DFT results

When C20H18N4NiO6 (space group P-1) is calculated with r2SCAN+rVV10 shifted to the HSE06 gap, the refractive index at 589 nm (at 47° from c) is 1.60, the refractive index at 589 nm (at 20° from b) is 1.88 and the refractive index at 589 nm (at 43° from c) is 2.03.
We ran r2SCAN+rVV10 on FrNbTe3 (space group P63mc) and found that its electrons per atom (filled shells, Nb 4d) is 4.1, its band centre from the Fermi level (filled shells, Nb 4d) is -3.06 eV, its electrons per atom (filled shells, Te 5s) is 1.8, its band centre from the Fermi level (filled shells, Te 5s) is -11.03 eV, its electrons per atom (filled shells, Te 5p) is 4.4 and its band centre from the Fermi level (filled shells, Te 5p) is -2.47 eV.
When Y2Rh3IrGe4 (space group P-4m2) is calculated with r2SCAN, the mean interband ε2 from 800 to 2500 nm is 29.
When CaCr2O4 (space group Pmmn) is calculated with r2SCAN+U, the electron density of states mass is 7.9 m_e, the effective density of conduction states at 300 K is 5.6e+20 per cm³, the distance to the next conduction band of its spin is 0.00 eV, the hole mass is 11 m_e, the hole density of states mass is 12 m_e and the effective density of valence states at 300 K is 1.1e+21 per cm³.